Calculated properties

Mo [Im-3m], Si-Cl pair (Si on Mo's site and Cl on Mo's site), 108-site supercell | r²SCAN (remark: not checked against measurements; may not be converged with the k-mesh; only an order of magnitude, with no vibrational entropy) | log₁₀ K_pair at 100 °C (dilute-limit equilibrium ratio of pair concentration to the product of isolated-solute concentrations, all per host atom): 1.6 | log₁₀ K_pair at 400 °C (dilute-limit equilibrium ratio of pair concentration to the product of isolated-solute concentrations, all per host atom): 1.3